First-principles data

PbCd$_{6}$S$_{3}$Se$_{4}$ (R3m) | PET-OMAD-S (machine-learned potential) (remark: without LO-TO splitting) | ω$_{max}$(Γ): 241 1/cm
C$_{38}$H$_{40}$Cl$_{6}$N$_{6}$O$_{2}$S$_{2}$ (P$\bar{1}$) | PET-OMAD-S+D3(BJ) (machine-learned potential) (remark: doubtful: the cell isn't fully relaxed; without LO-TO splitting) | ω$_{max}$(Γ): 3082 1/cm
CrB-type zirconium monosilicide, -3% uniaxial strain along [001], other dimensions held | r²SCAN+D3(BJ) | N(E) within ~0.2 eV of E$_{F}$: 0.240 states/eV per atom | ⟨v$_{F}$⟩: 5.563 10⁵ m/s | strain-induced change in total energy: 14.37 meV/atom | axial stress under uniaxial loading (tensile positive): -9.175 GPa
BeCu2PbSe4 (I-42m) | PET-OMAD-S (machine-learned potential) | elastic stiffness c44: 32.18 GPa | polycrystalline Poisson's ratio ν (Hill average): 0.338 | polycrystalline longitudinal sound velocity: 3.771 km s⁻¹ | transverse sound velocity v$_{t}$ of the polycrystalline aggregate: 1.866 km s⁻¹ | Debye characteristic temperature from elastic data: 223.7 K
Ta$_{2}$W$_{2}$Ru (I4/mmm) | PET-OMat-S (machine-learned potential) | cell volume per atom: 16 Å³/atom
Ti$_{4}$B$_{3}$C (Pm$\bar{3}$m) | PET-OMAD-S (machine-learned potential) | lowest Γ-point phonon frequency excluding acoustic modes (imaginary reported as negative): 220.6 1/cm
In$_{3}$GaAl$_{2}$As$_{6}$ (Cm), +2.4% biaxial strain in the (001) plane | TASK | harmonic average of the effective mass of holes over crystal directions: 0.193 m₀ | median optical transition energy E$_{med}$: 4.846 eV
Mg3Cd2ZnSe6 (P3m1) | HSE06 | cell length a: 4.228 Å | cell length c: 20.67 Å | volumetric mass density: 4.343 g/cm3 | mean NN distance: 2.569 Å
SrLi$_{4}$Ge$_{3}$ (P4/mmm) | optB88-vdW | cell volume per atom: 21 Å³/atom
SbP3Se6 (P21/m) | r²SCAN+D3(BJ) | formation energy: 0.0 eV per atom
Bi$_{6}$Se$_{5}$ (C2/m) | AM05 (remark: doubtful: it includes the strain energy of another functional's geometry) | formation energy: -0.2 eV per atom
Y$_{3}$Mn$_{4}$Ge$_{4}$ (Immm) | r²SCAN | formation energy: -0.6 eV per atom
MoInO4 (Cmmm) | PBEsol | bulk modulus K: 198 GPa
Nb$_{3}$Si$_{5}$C$_{8}$ (P3m1) | optB88-vdW | calculated band gap E$_{g}$: 0.0 eV
Cs4Se2TeS3 (Cc), P1 order with 62% unlike pairs | AM05 | m$_{e}$*: 0.64 m₀
Ag$_{8}$Al (I4/mmm) | PET-OMat-S (machine-learned potential) | lowest Γ-point phonon frequency excluding acoustic modes (imaginary reported as negative): 73.06 1/cm
PdSnF6 (R-3m) | HSE06 | calculated band gap E$_{g}$: 2.7 eV
ScCr$_{4}$C$_{4}$ (I4/m), at 6 GPa | r²SCAN | volumetric strain: -2.594 %
wolframite nickel tungstate | PBEsol+DMFT | largest persistent d-electron local moment in the paramagnet: 1.834 Bohr magnetons | largest equal-time local magnetic moment of any d shell: 1.884 Bohr magnetons
Au$_{5}$Cu$_{3}$ (I4mm) | EAM (force field) (remark: without LO-TO splitting) | ω$_{max}$(Γ): 189 1/cm
BaSrSbCl (R3m) | PBEsol+D3(BJ) | harmonic average of the effective mass of holes over crystal directions: 0.475 m₀
Bi$_{2}$RuAlO$_{6}$ (R$\bar{3}$m), on the lattice of Bi2RuFeO6 | rSCAN | total magnetic moment per atom: 0.1 μB per atom
SrGaSiH (P3m1), -1.2% biaxial strain in the (10-10) plane | r²SCAN (remark: without LO-TO splitting) | ω$_{max}$(Γ): 1189 1/cm
chlorogermane (Cmc2$_{1}$), at 4 GPa | r²SCAN+D3(BJ)-ATM (remark: doubtful) | m$_{e}$*: 0.50 m₀